First-principles data

According to PBEsol on HSE06 geometries, Os$_{Ti}$ in rutile (TiO$_{2}$) (charge +2, spin 1, about C2h symmetry, nucleus: Os with 6 O at 1.87 to 1.95 Å, part of the defect and with the most spin) (remark: transition-metal guests' couplings missed their lab check; the orbital term is left out, and may be large; the isotropic part lacks core polarization) has an Os-189 anisotropic HFCC b (A∥ = a + 2b) of 34.7 MHz.
At the r2SCAN on HSE06 geometries level, Os$_{Ga}$ in beta-Ga$_{2}$O$_{3}$ (space group C2/m, No. 12) (charge +1, spin 1, on the Ga site with 6 O at a mean 2.00 Å, about Cs symmetry, nucleus: Os with 6 O at 1.96 to 2.06 Å, part of the defect and with the most spin) (remark: transition-metal guests' couplings missed their lab check; the orbital term is left out, and may be large; the isotropic part lacks core polarization; in a test radical the isotropic part was over 25% off the all-electron value) shows an Os-189 anisotropic HFCC b (A∥ = a + 2b) of 38.8 MHz.